First-principles data

We ran r2SCAN meta-GGA on Fe2Rh3 (C2/m) and found that its average partial charge on iron by Bader partitioning is 0.56 e and its average partial charge on rhodium by Bader partitioning is -0.37 e. When K2SrInCl5 (Cmc21, no. 36) is calculated with r²SCAN+rVV10, the average partial charge on potassium by Bader partitioning is 0.86 e, the average partial charge on strontium by Bader partitioning is 1.62 e, the average partial charge on indium by Bader partitioning is 0.76 e and the average partial charge on chlorine by Bader partitioning is -0.82 e. We ran r2SCAN meta-GGA on Sr2Pt4GaGe3 (P-4m2, no. 115) and found that its average partial charge on strontium by Bader partitioning is 1.43 e, its average partial charge on platinum by Bader partitioning is -1.08 e, its average partial charge on gallium by Bader partitioning is 0.52 e and its average partial charge on germanium by Bader partitioning is 0.31 e. We ran r²SCAN+rVV10 on BaMnSe3 (P21/m) and found that its average partial charge on barium by Bader partitioning is 1.48 e, its average partial charge on manganese by Bader partitioning is 1.05 e and its average partial charge on selenium by Bader partitioning is -0.84 e.